Calculated properties

| Crystal | Space group | Theory | Result |
|---|---|---|---|
| TaP₄S₅Cl₅ | P1̄, triclinic | r2SCAN with spin–orbit coupling | spin splitting of the valence band 0.00 meV; valence-band spin-splitting coefficient α 0.00 eV Å; spin splitting of the conduction band 0.00 meV; conduction band spin splitting parameter αc 0.00 eV Å |
| C₃H₁₂Ag₂Br₂N₆S₃ | P2/c, monoclinic | r2SCAN+rVV10 | per-atom electron population of the occupied H(1s) states 0.5; centroid of the occupied H 1s PDOS (E_VBM = 0) -8.71 eV; per-atom electron population of the occupied S(3p) states 4.5; centroid of the occupied S 3p PDOS (E_VBM = 0) -2.56 eV; per-atom electron population of the occupied Br(4p) states 5.7; centroid of the occupied Br 4p PDOS (E_VBM = 0) -1.88 eV |
| CuNi₂Te₄ | Fd3̄m, cubic | r2SCAN | average atomic basin volume of copper from Bader analysis 17.0 Å^3; average atomic basin volume of nickel from Bader analysis 12.4 Å^3; average atomic basin volume of tellurium from Bader analysis 29.0 Å^3 |
| RbKMnF₄ | I4mm, tetragonal | r2SCAN+U | electron eff. mass (ab plane) 0.52 m_0; me* along c 0.55 m_0 |